When the (10-10) surface of Zr2NbN3 [P-3m1] (8.3 Å film) is calculated with PBEsol, the average nearest-neighbor distance ⟨dNN⟩ is 2.115 angstrom, the distance between the top and bottom atomic planes of the slab is 6.983 angstrom and the shortest nearest-neighbor distance is 1.955 angstrom.

We ran PBE+D3(BJ) on a two-dimensional structure of CuSnO2 [P4mm] (2L) and found that its average nearest-neighbor distance ⟨dNN⟩ is 2.023 angstrom, its out-of-plane distance between the outermost atoms is 5.936 angstrom and its average interlayer spacing is 4.381 angstrom.

When the (110) surface of K2RbCl3 [I4/mmm] (6.3 Å film) is calculated with PBEsol, the average nearest-neighbor distance ⟨dNN⟩ is 3.107 angstrom, the distance between the top and bottom atomic planes of the slab is 3.293 angstrom and the shortest nearest-neighbor distance is 3.070 angstrom.

When the (010) surface plane of WTaO4 [Cmmm] (slab thickness = 3.6 Å) is calculated with PBE, the average nearest-neighbor distance ⟨dNN⟩ is 1.977 angstrom, the distance between the top and bottom atomic planes of the slab is 2.642 angstrom and the shortest nearest-neighbor distance is 1.919 angstrom.

We ran PBE on the (100) surface of Na5SrCaP3 [I-4m2] (5.0 Å film) and found that its average nearest-neighbor distance ⟨dNN⟩ is 2.842 angstrom, its distance between the top and bottom atomic planes of the slab is 8.067 angstrom and its shortest nearest-neighbor distance is 2.757 angstrom.

When the (110) surface plane of ZnCuO2 [Pmma] (slab thickness = 7.8 Å) is calculated with PBEsol, the average nearest-neighbor distance ⟨dNN⟩ is 1.911 angstrom, the distance between the top and bottom atomic planes of the slab is 4.794 angstrom and the shortest nearest-neighbor distance is 1.838 angstrom.

When the (111) surface plane of α-Fe (slab thickness = 6.5 Å) is calculated with PBE, the average nearest-neighbor distance ⟨dNN⟩ is 2.402 angstrom, the distance between the top and bottom atomic planes of the slab is 5.625 angstrom and the shortest nearest-neighbor distance is 2.394 angstrom.

When the (110) surface of FeCo4 [I4/mmm] (5.2 Å film) is calculated with PBEsol, the average nearest-neighbor distance ⟨dNN⟩ is 2.419 angstrom, the distance between the top and bottom atomic planes of the slab is 3.490 angstrom and the shortest nearest-neighbor distance is 2.402 angstrom.

We ran PBE on the (11-20) surface plane of Hf4N3 [R3m] (slab thickness = 8.0 Å) and found that its average nearest-neighbor distance ⟨dNN⟩ is 2.140 angstrom, its distance between the top and bottom atomic planes of the slab is 6.414 angstrom and its shortest nearest-neighbor distance is 2.036 angstrom.

When the (0001) surface plane of ilmenite-type TiZnO3 [R-3] (slab thickness = 14.1 Å) is calculated with PBE, the average nearest-neighbor distance ⟨dNN⟩ is 1.907 angstrom, the distance between the top and bottom atomic planes of the slab is 12.13 angstrom and the shortest nearest-neighbor distance is 1.865 angstrom.

We ran PBEsol on the (001) surface plane of moganite (SiO2) (slab thickness = 3.4 Å) and found that its average nearest-neighbor distance ⟨dNN⟩ is 1.677 angstrom, its distance between the top and bottom atomic planes of the slab is 1.965 angstrom and its shortest nearest-neighbor distance is 1.653 angstrom.

We ran PBEsol on the (11-20) surface plane of ordered GaP0.5As0.5 [P3m1] (slab thickness = 5.9 Å) and found that its average nearest-neighbor distance ⟨dNN⟩ is 2.356 angstrom, its distance between the top and bottom atomic planes of the slab is 4.449 angstrom and its shortest nearest-neighbor distance is 2.305 angstrom.